{"formula": "hydroxylated monoclinic HfO2(-111), with 2.3 terminal OH and 2.3 bridging OH per nm²", "case": "Cl atom (in Cl3Si; bonded to Si) of reacted SiCl4 (split into Cl3Si (on Hf and O) and Cl (on Hf)), coverage 0.76 per nm²", "xc": "r2SCAN ΔSCF on r2SCAN+rVV10 geometries", "remark": "its lab check passed, but had no case like this; other products may be lower", "core-level Cl 2p3/2 binding energy (from the vacuum level of the adsorbate-free surface, calibrated to one measured line) [eV]": 204.01}
{"formula": "bare Si(100) slab with p(2×2) dimer buckling", "case": "Cl atom (bonded to Si of the surface) of reacted SiMeCl3 (split into CH3Cl2Si (on Si) and Cl (on Si)), coverage 0.85 per nm²", "xc": "PBEsol ΔSCF on r2SCAN+rVV10 geometries", "remark": "its lab check passed, but had no case like this; other products may be lower", "core-level Cl 2p3/2 binding energy (from the vacuum level of the adsorbate-free surface, calibrated to one measured line) [eV]": 204.02}
{"formula": "bare Ir(111)", "case": "Cl atom (in Cl2Si; bonded to Si, and to Ir of the surface) of reacted Si2Cl6 (split into Cl2Si (on Ir), Cl3Si (on Ir) and Cl (on Ir)), coverage 0.98 per nm²", "xc": "PBEsol ΔSCF on r2SCAN+rVV10 geometries", "remark": "its lab check passed, but had no case like this; other products may be lower", "core-level Cl 2p3/2 binding energy (from the Fermi level, calibrated to one measured line) [eV]": 198.80}
{"formula": "bare amorphous InGaZnO4", "case": "Cl atom (bonded to Ga, and to Zn of the surface) of intact adsorbed GaCl3, coverage 0.86 per nm²", "xc": "HSE06 ΔSCF on r2SCAN+rVV10 geometries", "remark": "its lab check passed, but had no case like this; one small patch, and a learned potential made the glass; partly dissociated, with a bond stretched by over 18%", "core-level Cl 2p3/2 binding energy (from the vacuum level of the adsorbate-free surface, calibrated to one measured line) [eV]": 204.40}
{"formula": "Si-terminated bare CoSi2(111) surface (outermost trilayer Si-Co-Si)", "case": "Cl atom (bonded to Zr, and to Si of the surface; one of 2 alike) of intact adsorbed ZrCl4, coverage 0.91 per nm²", "xc": "PBEsol ΔSCF on r2SCAN+rVV10 geometries", "remark": "its lab check passed, but had no case like this; at best metastable, as a reacted form is lower", "core-level Cl 2p3/2 binding energy (from the Fermi level, calibrated to one measured line) [eV]": 198.82}
{"formula": "OH-terminated amorphous Al2O3 (7.2 OH nm⁻²)", "case": "Cl atom (no bond to the surface; accepting 2 H bonds from O) of reacted Si(nPr)Cl3 (split into C3H7Cl2Si (on O) and Cl (with no bond to the surface)), coverage 0.90 per nm²", "xc": "PBEsol ΔSCF on r2SCAN+rVV10 geometries", "remark": "its lab check passed, but had no case like this; one small patch, and a learned potential made the glass; the surface is metastable, as it has a lower form; other products may be lower", "core-level Cl 2p3/2 binding energy (from the vacuum level of the adsorbate-free surface, calibrated to one measured line) [eV]": 202.97}
{"formula": "bare Mo(110) slab", "case": "Cl atom (in Cl3Ta; bonded to Ta, and to 2 Mo of the surface) of reacted TaCl5 (split into Cl3Ta (on Mo) and 2 × Cl (on Mo)), coverage 0.89 per nm²", "xc": "r2SCAN ΔSCF on r2SCAN+rVV10 geometries", "remark": "its lab check passed, but had no case like this; other products may be lower", "core-level Cl 2p3/2 binding energy (from the Fermi level, calibrated to one measured line) [eV]": 199.50}
{"formula": "bare W(110)", "case": "Cl atom (in Cl2Mo; bonded to Mo, and to W of the surface; one of 2 alike) of reacted MoCl5 (split into Cl2Mo (on W) and 3 × Cl (on W)), coverage 0.88 per nm²", "xc": "r2SCAN ΔSCF on r2SCAN+rVV10 geometries", "remark": "its lab check passed, but had no case like this; other products may be lower", "core-level Cl 2p3/2 binding energy (from the Fermi level, calibrated to one measured line) [eV]": 198.93}
{"formula": "OH-terminated amorphous SiO2 (4.1 OH nm⁻²)", "case": "Cl atom (in Cl3Si2; bonded to Si; one of 3 alike) of the adsorbed product of the step O-H* + (O)2Si(SiCl3)Cl* → (O)3Si(SiCl3)* + HCl (earlier: Si2Cl6 binds at O-H and loses Cl as HCl, then the grafted group loses Cl as HCl to another O-H; SiCl3 = trichlorosilyl), coverage 0.69 per nm²", "xc": "PBEsol ΔSCF on r2SCAN+rVV10 geometries", "remark": "its lab check passed, but had no case like this; one small patch, and a learned potential made the glass; the surface is metastable, as it has a lower form; the product may have lower forms", "core-level Cl 2p3/2 binding energy (from the vacuum level of the adsorbate-free surface, calibrated to one measured line) [eV]": 205.82}
{"formula": "gaseous dichlorodioxotungsten (WO2Cl2)", "case": "Cl atom (bonded to W; one of 2 alike), isolated molecule", "xc": "RPBE ΔSCF on r2SCAN+rVV10 geometries", "remark": "its lab check passed, but lacked some of these elements", "core-level Cl 2p3/2 binding energy (from the vacuum level, calibrated to one measured line) [eV]": 206.75, "core-level Cl 2p3/2 binding-energy shift (relative to Cl bonded to H in gaseous HCl) [eV]": -0.64}
{"formula": "0.25 ML O(hcp)/Ru(0001)-(2×2)", "case": "Cl atom (bonded to Ti, and to 3 Ru of the surface) of intact adsorbed TiCl4, coverage 0.99 per nm²", "xc": "PBEsol ΔSCF on r2SCAN+rVV10 geometries", "remark": "its lab check passed, but had no case like this; partly dissociated, with a bond stretched by over 18%; at best metastable, as a reacted form is lower; a bond of the surface opens", "core-level Cl 2p3/2 binding energy (from the Fermi level, calibrated to one measured line) [eV]": 198.96}
{"formula": "bare Rh(111)", "case": "Cl atom (in AlCl2; bonded to Al) of the adsorbed product of the step AlCl3 → AlCl2* + Cl*, coverage 1.01 per nm²", "xc": "r2SCAN ΔSCF on r2SCAN+rVV10 geometries", "remark": "its lab check passed, but had no case like this; the product may have lower forms", "core-level Cl 2p3/2 binding energy (from the Fermi level, calibrated to one measured line) [eV]": 198.33}
{"formula": "clean (10-10)-oriented AlN surface", "case": "Cl atom (bonded to Al) of intact adsorbed AlCl3, coverage 1.08 per nm²", "xc": "PBEsol ΔSCF on r2SCAN+rVV10 geometries", "remark": "its lab check passed, but had no case like this; at best metastable, as a reacted form is lower", "core-level Cl 2p3/2 binding energy (from the vacuum level of the adsorbate-free surface, calibrated to one measured line) [eV]": 204.65}
{"formula": "clean (110)-oriented NiAl surface", "case": "Cl atom (in Cl3Si; bonded to Si; one of 2 alike) of reacted SiCl4 (split into Cl3Si (on Al and Ni) and Cl (on Al and Ni)), coverage 1.08 per nm²", "xc": "RPBE ΔSCF on r2SCAN+rVV10 geometries", "remark": "its lab check passed, but had no case like this; other products may be lower", "core-level Cl 2p3/2 binding energy (from the Fermi level, calibrated to one measured line) [eV]": 199.11}
{"formula": "clean (110)-oriented RuAl surface", "case": "Cl atom (bonded to Al and 2 Ru of the surface) of reacted AlCl3 (split into AlCl2 (on Ru) and Cl (on Al and Ru)), coverage 1.00 per nm²", "xc": "RPBE ΔSCF on r2SCAN+rVV10 geometries", "remark": "its lab check passed, but had no case like this; other products may be lower", "core-level Cl 2p3/2 binding energy (from the Fermi level, calibrated to one measured line) [eV]": 198.89}
{"formula": "(111) face of TiN with NH filling all positions of the missing next nitrogen layer", "case": "Cl atom (in Cl3Ti; bonded to Ti; accepting an H bond from N; Cl-Ti 2.31 Å; one of 2 alike) of the adsorbed product of the step N-H* + TiCl4 → N-TiCl3* + HCl, coverage 1.08 per nm²", "xc": "r2SCAN ΔSCF on r2SCAN+rVV10 geometries", "remark": "its lab check passed, but had no case like this; an idealized termination; the product may have lower forms", "core-level Cl 2p3/2 binding energy (from the Fermi level, calibrated to one measured line) [eV]": 197.92}